First-principles data

When the reaction Ge-H* + SiH2Cl2 → Ge-SiH2Cl* + HCl (ligand exchange on a hydrogen-ended surface) on H-saturated Ge(100)-(2×1) dimer surface, one H per dimer atom (lateral cell area of 1.28 nm²) is calculated with r²SCAN+rVV10, the new Si-Ge bond length in the product is 2.37 angstrom.